Y3AsS2 (space group P-3m1); PET-OMAD-S (machine-learned potential); volume 21 Å³/atom
tetragonal In8Se (space group I4/mmm, No. 139), (1 0 0) facet, 11.3 Å thick film; PET-OMAD-S (machine-learned potential); surface energy 0.4 J/m2
VW3 (space group Fm-3m), (110) surface, 4.4 Å film; r2SCAN (remark: doubtful); density of states within about 0.2 eV of the Fermi level 1.136 states/eV per atom
In3GaAl4P8 (space group P3m1), Ge substituting for Al (site 2 of 4), 1 in 12; mBEEF (remark: doubtful: it includes the strain energy of another functional's geometry); substitution energy 2.3 eV